amorphous SiO₂ film surface with an areal OH density of 4.1/nm², reaction Ru(tmm)(CO)3 → Ru(tmm)(CO)2* + CO (Ru(tmm)(CO)3 = tricarbonyl(trimethylenemethane)ruthenium) at a full inhibitor layer of pivalic acid (bound by tBuCOOH + OH* → C5H9O2* + H2O; 2.8 per nm²), 1.45 nm² supercell
functional: r2SCAN+rVV10
remark: one patch of a glass that a learned potential made; the slab has a lower form
Bader charge of the reacting O atom at the transition state: -1.67 e
Bader charge of the reacting Ru atom at the transition state: 0.86 e
Bader charge of the reacting C atom at the transition state: 1.18 e